Computed values

Q: What does r2SCAN ΔSCF on r2SCAN+rVV10 geometries give for a surface O atom (bonded to 4 Mg, and to Hf of the adsorbate; 0.5 Å above the adsorbate-free surface's top heavy atom) beside intact adsorbed HfCl4 on bare MgO (100) substrate (θ = 0.71 nm⁻²) (remark: its lab check passed, but had no case like this; a bond of the surface opens)?
A: The binding energy E_b of the oxygen 1s level with respect to the vacuum level of the surface without adsorbates (calibrated to one measured line) is 535.73 eV, the ΔE_B(O 1s) relative to the substrate line is 1.86 eV, the initial-state contribution to the O 1s core-level shift relative to the substrate peak is 2.39 eV and the relaxation contribution to the O 1s chemical shift with respect to the substrate peak is -0.53 eV.

Task: estimate the r2SCAN+rVV10 result for the reaction Si-N + HF → Si-F + H-N of one molecule with one Si-N bond in Si3N4 (amorphous) (product state for one 1.63 Å Si–N bond chosen for a low-energy transition state, attacked Si bonded to 4 N, leaving N bonded to 2 Si with a bond angle of 113°) (remark: a learned potential made the glass; the molecule splits at another bond first; the attacked bond doesn't fully break).
Answer: Bader charge on the attacked Si atom 3.11 e, Bader effective charge of the departing N atom -1.98 e, net atomic charge of the molecule's F from Bader analysis -0.88 e and atoms-in-molecules (AIM) net charge of the transferred hydrogen 0.45 e

Q: What does ωB97M-V/C-PCM//B3LYP-D4 give for neutral Si–Ge bond hydrolysis in SiH(GeH3)2–GeH3 (SiGe cluster model) in water (associative route in pure H₂O, 3 explicit waters in addition to the reactants) (remark: this method missed its lab check)?
A: The Gibbs free energy of the reactant complex relative to the separated reactants at 25 °C is 36.6 kJ/mol, the ΔG(INT1, adduct) at 25 °C relative to separated reactants is 123.8 kJ/mol, the relative free energy of the bond-cleaved second intermediate bearing a new group on its center (25 °C, sum of isolated reactants set to zero) is 119.7 kJ/mol, the G_rel of the 3rd TS (2 H transfers, T = 25 °C, separated reactants as reference) is 121.9 kJ/mol and the Gibbs free energy of the product complex relative to the separated reactants at 25 °C is -14.0 kJ/mol.

Q: What does r2SCAN+rVV10//rev-vdW-DF2 give for Ta(CH3)(NH3)Cl2* on the N-terminated ε-TaN(10-11) surface (remark: the same calculation in rev-vdW-DF2 missed its lab check; some starts fell apart, so it may be short-lived)?
A: The ΔE_form, energy zero set by solid Ta and CH4, HCl, NH3 and H2 gases is -5.12 eV.

Q: What does rev-vdW-DF2 give for adsorbed SiHF on Rh(211) (remark: some starts fell apart, so it may be short-lived)?
A: The minimum bond length from adsorbed-species silicon to surface rhodium is 2.29 Å, the minimum bond length from adsorbed-species hydrogen to surface rhodium is 1.70 Å, the internal F-Si bond length of the adsorbate is 1.61 Å and the internal Si-H bond length of the adsorbate is 1.76 Å.

Task: estimate the PBE0-D3(BJ)//ωB97X-D3(BJ) result for the gas-phase dissociation Hf(tBu)Cl3 → Hf(tBu)Cl2 + Cl (remark: not checked against measurements).
Answer: bond strength (BDE, 0 K) 5.34 eV

Q: What does LAK on r2SCAN geometries give for a Zn atom (neighbours O at 1.98, 2.04, 2.09 and 2.14 Å; nearest metal Zn at 2.90 Å; 1.67 Å from the defect) at an O vacancy (charge +2; the missing O was bonded to 2 Ga and 1 Zn; nearest metals Zn at 1.7 Å, Ga at 2.6 Å, Ga at 2.8 Å, Ga at 3.6 Å and Ga at 3.7 Å) in a-InGaZnO4 at a low density of 5.24 g/cm³ (remark: such values missed their lab check; a learned potential made the glass; includes a lasting rearrangement of the glass; the sign means little, as η is near 1)?
A: The ⁶⁷Zn quadrupole coupling C_Q (eQV_zz/h) is -13.6 MHz and the η (EFG) is 0.95.

Task: estimate the r2SCAN ΔSCF on r2SCAN+rVV10 geometries result for a Si atom (bonded to 4 Mo of the surface) of reacted SiCl2 (split into Si (on Mo) and 2 × Cl (on Mo)) on bare Mo(110) (coverage 0.89 per nm²) (remark: not checked against measurements; other products may be lower).
Answer: silicon 2p3/2 core-electron binding energy shift (ΔCEBE) from Si bonded to 2 Cl in gaseous SiCl2, after addition of the work function of the surface without adsorbate -6.52 eV, silicon 2p3/2 chemical shift (initial-state part, relative to silicon bonded to 2 Cl in SiCl2 vapour, after adding the work function of the surface without adsorbates) -2.25 eV and relaxation contribution to the Si 2p3/2 chemical shift relative to Si bonded to 2 Cl in the free SiCl2 molecule, after addition of the adsorbate-free substrate's work function -4.27 eV

Q: What does DD-PBE0 give for F interstitial in amorphous Ga2O3 (averaged across sites, E_F at the CBM, relative to half the F2 energy) (remark: a learned potential made the glass; not checked against measurements)?
A: The energy required to form the defect in charge state -1 is -4.27 eV.

Q: What does r²SCAN give for Ta at the symmetric [1-100] tilt grain boundary with (11-22) boundary plane in hcp Ru (solute concentration at the boundary of 1 atom/0.95 nm²) (remark: not checked against measurements; the host has moments that may be an artifact)?
A: The FS segregation energy with the solute staying at the site exposed by cleavage, substitutional site in bulk Ru as zero (negative = bound) is -0.14 eV.

Task: estimate the HSE06 ΔSCF on r2SCAN+rVV10 geometries result for a C atom (bonded to 3 H and C; one of 3 alike) of intact adsorbed GaEt3 on Si(100)-(2×1), with one OH and one H on each dimer, and every OH on the same side of the row (coverage 0.85 per nm²) (remark: its lab check passed, but had no case like this).
Answer: binding energy E_b of the carbon 1s level with respect to the vacuum level of the surface without adsorbates (calibrated to one measured line) 288.79 eV

Task: estimate the r2SCAN+rVV10 result for the reaction B-O + H2 → B-H + H-O of one molecule with one B-O bond in borophosphosilicate glass (Si28B6P4O75, B:P:Si = 3:2:14) (at one 1.36 Å bond picked for a low product, with the attacked B bonded to 3 O, and the leaving O to 1 B and 1 Si at an angle of 149° to the bond, before the molecule comes) (remark: the glass is a bond-switching model).
Answer: Bader charge on the attacked B atom 2.44 e and Bader effective charge of the departing O atom -1.63 e

Q: What does HSE06 on r2SCAN geometries give for an O atom (bonded to 3 Ga; 2.89 Å from the defect) at an O vacancy holding one H (charge -1; as H on metal; the missing O was bonded to 1 In, 2 Ga and 1 Zn; nearest metals Ga at 1.6 Å, In at 1.8 Å, Ga at 2.1 Å, Zn at 2.6 Å and Zn at 3.6 Å) in amorphous mixed oxide of indium, gallium and zinc in the atomic proportions 1:2:1 (remark: such values missed their lab check; a learned potential made the glass; metals trap two of the electrons, and in HSE06 such forms are almost never as stable as charge +1)?
A: The C_Q (e²qQ/h) of ¹⁷O is 5.87 MHz.

Task: estimate the r2SCAN+rVV10 result for the etch step *Ti + *OH + HCl(g) → *Ti-Cl + H2O(g) (HCl turning OH into H2O; once the site has reacted with 1 HCl) on bare anatase TiO2(101) (1.16 nm² cell).
Answer: change in zero-point energy from the adsorbed state to the transition state -0.03 eV, ZPE correction to E_TS (referenced to separated reactants) 0.01 eV, zero-point correction to the adsorption energy before reaction 0.04 eV and ZPVE correction to ΔE_rxn (separated products relative to separated reactants) 0.06 eV

Q: What does DD-PBE0 on r2SCAN geometries give for Ni interstitial in carbon-doped oxide (SiCOH) with CH3:Si = 2:3 (q = +1, mean over supercells) (remark: not checked against measurements; the glass is a bond-switching model)?
A: The migration barrier over 10 Å from the lowest-energy site is 0.98 eV.

Task: estimate the r2SCAN+rVV10 result for m-ZrO2(-111), clean before modification, with 5.3 O nm⁻² converted to 2 F each (A = 1.33 nm² per surface cell).
Answer: pre-modification mean Bader charge of surface Zr that becomes bonded to 2 added F 2.65 e, final-state mean Bader charge of surface zirconium bonded to 2 added F 2.72 e, starting mean length of the surviving Zr–O back bonds at surface Zr to which 2 added F will be bonded 2.155 Å and average length of the unbroken Zr–O back bonds after surface modification, for surface Zr atoms with 2 added F attached 2.150 Å